Simulation summary

With LDA, we obtain for wurtzite Al0.67Sc0.33N with 16.7% Gd on the cation sublattice (cell and ions relaxed to zero stress, single Al24Sc16Gd8N48 SQS cell) (remark: the same calculation in r2SCAN+rVV10 missed its lab check) an ε∞,⊥ of 6.04 and an εzz^∞ (z ∥ c) of 6.26. With r2SCAN+rVV10, we obtain for the reaction Cl* → Cl(g) (desorption of a radical) at a surface Si atom on otherwise hydrogen-covered 4H-SiC(11-20) (next to an H-covered C atom, in-plane cell area 1.07 nm²) a length of the Si-Cl bond before it breaks of 2.10 Å. Calculations on wurtzite GaN with 8.33% La on the cation sublattice ((0001) film under -1% biaxial strain, one quasirandom Ga44La4N48 supercell, lowest of the unconstrained polarization-reversal paths found, 48 f.u. reversed) with r2SCAN+rVV10 (remark: not checked against measurements) yield a ΔEsw (switching barrier) of 88.3 meV per formula unit. With LDA on r2SCAN geometries, we obtain for slip by 1/6[11-2] on (111) in AlSb [F-43m] (in the glide set, under 3% tensile strain along the plane's normal, counting the work against that constant stress) (remark: not checked against measurements) an unstable stacking fault energy γ_usf with relaxation only normal to the slip plane of 1035 mJ/m² and a γ-surface energy at the full slip vector, atoms relaxed only perpendicular to the slip plane of 20.8 mJ/m². Calculations on an ordered monolayer of the carboxylic acid C19H38O2 (R-COOH → RCOO* + ½ H2, R = octadecyl) on (111) face of bare silver (coverage 3.97 molecules nm⁻², 2 per surface cell) with rev-vdW-DF2 yield a number of gauche defects in the chains of 0 per cell, an average number of bonds to the surface of 2.5 per molecule and an average O–Ag bond length (molecule–surface) of 2.32 Å. With r2SCAN+rVV10, we obtain for Zr(NEt2)4 adsorbed on α-cristobalite SiO2(101) with 4.9 single silanols per nm² (coverage 0.61 × 10¹⁴ cm⁻², molecular state) (remark: at best metastable, as a reacted form is lower in r2SCAN+rVV10) an adsorbate net charge from Bader analysis of 0.14 e and a vacuum level shift ΔE_vac due to adsorption of -0.81 eV. Calculations on N dopant on the O site at the 180° (100) domain wall in orthorhombic Pca2_1 HfO2 (with the tetragonal pattern reversed and the polar layers in register, charge -1, defect at (0.25, 0.75, 0.25) of the non-polar parent's cell, 3-fold O site, one defect per 51 Å² of wall, wall moving with oxygen crossing the cation plane) with LDA on r2SCAN+rVV10 geometries (remark: not checked against measurements; uncorrected for its images' field, which can attract the wall) yield an energy barrier for the domain wall to step through the defect in the easier direction of 0.070 eV, a barrier to the wall stepping through the defect in the less favourable direction of 0.262 eV, a highest overall energy barrier for domain-wall motion past the defect in the easier direction of 0.203 eV and an overall activation energy for the domain wall to cross the defect, harder direction of 0.262 eV. Calculations on a Zn atom (bonded to 4 O; 2.82 Å from the defect) at interstitial H (charge +1; as a hydroxyl; nearest metals In at 2.6 Å, In at 2.7 Å, Zn at 2.8 Å, Zn at 3.0 Å and In at 3.1 Å) in reduced-density amorphous InGaZnO4 (ρ = 5.53 g cm⁻³) with r2SCAN (remark: such values missed their lab check; a learned potential made the glass) yield a C_Q(⁶⁷Zn) of 20.1 MHz and a quadrupolar asymmetry parameter ηQ of 0.18. Calculations on the gas-phase dissociative ionization e⁻ + SiCl2(PH3) → SiCl(PH3)⁺ + Cl + 2 e⁻ with B2GP-PLYP-D3(BJ)//ωB97X-D3(BJ) (remark: not checked against measurements) yield a thermodynamic energy threshold E_thr at 0 K of 10.66 eV. Calculations on the reaction Ru(C2H5)Cp(CO)2* + H* → RuCp(CO)2* + C2H6* on Ru(0001) precovered with 7.5 H per nm² (supercell area of 1.59 nm²) with rev-vdW-DF2 (remark: this method missed its lab check on clean surfaces' barriers; the path may rise further; only an estimate, as no saddle converged) yield an E_act vs. separately adsorbed reactants of 1.15 eV. With scalar-relativistic r2SCAN, we obtain for an isolated pair of neutral Fe and Sb atoms (lowest electronic state found, positive if the Sb end is positive) a net electric dipole at a pair distance of 2.2 Å of -3.03 D. With ωB97M-V//ωB97X-D3(BJ), we obtain for the dissociation of gaseous YH2⁺ into YH and H⁺ (remark: not checked against measurements) a reaction energy for dissociation at 0 K of 9.89 eV. With r2SCAN+rVV10, we obtain for a stack of MoS2, MoS2 and WS2 (bottom to top) in AbA BcB CaC stacking (sites lettered from the bottom, anions in capitals, strained to a common lattice) (remark: not checked against measurements) a theoretical Eg of 1.09 eV. Calculations on the gas-phase dissociative electron attachment e⁻ + Sb2 → Sb⁻ + Sb (parent molecule: diantimony) with CCSD(T)//ωB97X-D3(BJ) (remark: not checked against measurements) yield a thermodynamic energy threshold E_thr at 0 K of 1.62 eV. With r2SCAN, we obtain for a suspended (100)-oriented film, 0.47 nm in thickness, of cubic Mo [Im-3m, no. 229] (thickness of 3 atomic planes) (remark: this method missed its lab check on elements' work functions; magnetic here, unlike the bulk, perhaps spuriously) a workfunction ϕ of 3.86 eV. With r2SCAN, we obtain for interstitial hydrogen in amorphous indium tin oxide (In:Sn = 9:1) (charge +1, hydroxyl O bonded to In at 2.18, 2.19 and 2.21 Å, next O at 1.47 Å from H) (remark: a learned potential made the glass; this method's wavenumbers just missed their lab check) an O-H stretching frequency in the harmonic approximation of 2526 1/cm, a d_O-H of 1.022 Å and a net charge on H by Bader partitioning of 0.61 e.